Task: estimate the DFT (r2SCAN) result for Ni2Si3 (P6_3/mmc) (remark: without LO-TO splitting).
Answer: highest-frequency Γ mode without LO–TO splitting 385 cm⁻¹

Task: estimate the MACE-MPA-0 (machine-learned potential) result for InGaS3 (P6_3/mmc) (remark: without LO-TO splitting).
Answer: highest-frequency Γ mode without LO–TO splitting 331 cm⁻¹

Q: What does hybrid DFT (HSE06) give for Heusler Fe2GaV (ε_biax = -2.25% in the (001) plane) (remark: without LO-TO splitting)?
A: The highest-frequency Γ mode without LO–TO splitting is 356 cm⁻¹.

Q: What does hybrid DFT (HSE06) give for TiPd2Cu (I4/mmm) (remark: without LO-TO splitting)?
A: The highest-frequency Γ mode without LO–TO splitting is 222 cm⁻¹.

Q: What does hybrid DFT (HSE06) give for Ti3RePd2 (P4/mmm) (remark: without LO-TO splitting)?
A: The highest-frequency Γ mode without LO–TO splitting is 314 cm⁻¹.

Task: estimate the DFT-PBEsol result for ScPtPdIn (F-43m) ((111)-plane biaxial strain: -3.6%, cell clamped out of plane) (remark: without LO-TO splitting).
Answer: highest-frequency Γ mode without LO–TO splitting 259 cm⁻¹

Q: What does PET-MAD-S 1.6 (machine-learned potential) give for ordered Sc0.5Al0.5N (C2/m) (remark: without LO-TO splitting)?
A: The highest-frequency Γ mode without LO–TO splitting is 724 cm⁻¹.

Task: estimate the rVV10 result for Li2SnBr6 (R-3) (at 4 gigapascals) (remark: without LO-TO splitting).
Answer: highest-frequency Γ mode without LO–TO splitting 303 cm⁻¹

Q: What does rVV10 give for Pt3TeSSe4 (P3m1) ((0001)-plane biaxial strain: +2%, cell clamped out of plane) (remark: without LO-TO splitting)?
A: The highest-frequency Γ mode without LO–TO splitting is 259 cm⁻¹.

Task: estimate the DFT (r2SCAN) result for zinc silicon diarsenide (R3m) (ε_biax = +1% in the (11-20) plane) (remark: without LO-TO splitting).
Answer: highest-frequency Γ mode without LO–TO splitting 434 cm⁻¹

Task: estimate the PET-MAD-S 1.6 (machine-learned potential) result for SrMg2S3 (P-3m1) (remark: without LO-TO splitting).
Answer: highest-frequency Γ mode without LO–TO splitting 364 cm⁻¹

Q: What does DFT (r2SCAN) give for Fe2CuAl3 (P4/mmm) (remark: doubtful: the run may have ended in a false, metastable or unconverged electronic or spin state; without LO-TO splitting)?
A: The highest-frequency Γ mode without LO–TO splitting is 358 cm⁻¹.